Computed values

formula, space group, method, remark, net spin moment [Bohr magnetons per atom]
AsTl, F-43m, r²SCAN+rVV10, -, 0.00
NaCaNi2Ti8N12, Pmma, DFT (r2SCAN), the magnetic order is undecided, 0.00
Bi2IrSe5, P2/m, r²SCAN+rVV10, -, 0.00
La4NiSb5, Cmcm, r²SCAN+rVV10, -, 0.00
CaScTe2, P6_3/mmc, r²SCAN+rVV10, the magnetic order is undecided, 0.20
Ba3InN4Sc, C2/c, DFT (r2SCAN), -, 0.00
CoPV, Pnma, DFT (r2SCAN), -, 0.00
MoMn4OsZn2C, Pmmm, DFT (r2SCAN), -, 1.37
PdZn11, P63/mmc, DFT (r2SCAN), -, 0.00
Ba5O11Re3, Immm, hybrid DFT (HSE06), -, 0.00
As2PdS4, C2/c, r²SCAN+rVV10, -, 0.00
Bi5Ni2ScY2, C2/m, r²SCAN+rVV10, -, 0.00